- Ca5Pd6Ge6 (space group Im-3m): r2SCAN ω_p 3.9 eV, root-mean-square Fermi velocity 0.64 ×10⁶ m/s, DOS at E_F summed over both spin channels 0.29 per eV per atom, electron-phonon coupling parameter for transport 0.26, phonon energy at 50% of the integrated transport EPC strength λ_tr 14 meV, ħω_ph at 50% of cumulative ρ(77 K) 12 meV
- Y(BH4)3 (space group Fm-3c): r2SCAN closest B–H contact distance 1.22 angstrom, closest Y–H contact distance 2.31 angstrom
- Ba2BiInTe5 (space group Cmc21): r2SCAN+rVV10 closest In–Te contact distance 2.76 angstrom, closest Bi–Te contact distance 2.95 angstrom, closest Ba–Te contact distance 3.48 angstrom
- Cs2CoSe2 (space group Ibam): r2SCAN+rVV10 (remark: without LO-TO splitting) highest phonon wavenumber at q = 0 (without LO–TO splitting) 232 cm-1
- CoInTiS3 (space group P21/m), at 300 K: r2SCAN+rVV10 upper cut-off frequency enclosing 50% of the integrated spectral thermal conductivity κ(ω) for 100 nm grains 90 cm-1, upper cut-off frequency enclosing 90% of the integrated spectral thermal conductivity κ(ω) for 100 nm grains 248 cm-1
- Ti3O3N2 (space group Cmc21), at 300 K: r2SCAN upper cut-off frequency enclosing 50% of the integrated spectral thermal conductivity κ(ω) for 100 nm grains 107 cm-1, upper cut-off frequency enclosing 90% of the integrated spectral thermal conductivity κ(ω) for 100 nm grains 322 cm-1
- Zr2TiSe6 (space group C2/m): HSE06+SOC lowest principal conductivity over scattering time at 300 K without doping 0.00010 ×10¹⁸ per Ω m s, lowest principal conductivity over scattering time at 600 K without doping 0.038 ×10¹⁸ per Ω m s, lowest principal conductivity over scattering time at 900 K without doping 0.37 ×10¹⁸ per Ω m s
- LaIr4B4 (space group P42/n), B 1s core level: HSE06 Fermi-level-referenced binding energy (BE) 188.65 eV
- SrCuO2 (space group Cmcm), at 600 K: r2SCAN lattice thermal conductivity κ_L in the a direction 2.4 W/(m K), LTC along the b-axis 3.3 W/(m K), lattice thermal conductivity along the c axis 5.5 W/(m K)
- Y4Al4O11 (space group Pm), holes: HSE06+SOC thermopower S with 1e+18 carriers/cm³ at 600 K 611 μV/K, thermopower S with 1e+19 carriers/cm³ at 600 K 414 μV/K, thermopower S with 1e+20 carriers/cm³ at 600 K 223 μV/K, thermopower S with 1e+21 carriers/cm³ at 600 K 66 μV/K
- MgRu2O6 (space group P42/mnm): r2SCAN (remark: without LO-TO splitting) highest phonon wavenumber at q = 0 (without LO–TO splitting) 767 cm-1
- Ag3CuF6 (space group P21/c): r2SCAN and HSE06 ε_∞ 5.20, ionic dielectric constant 4.99, refr. index 2.28, optical birefringence 0.167, normal-incidence reflectivity from ε_∞ 0.152, clamped-ion polarisability 18.7 Å³ per formula unit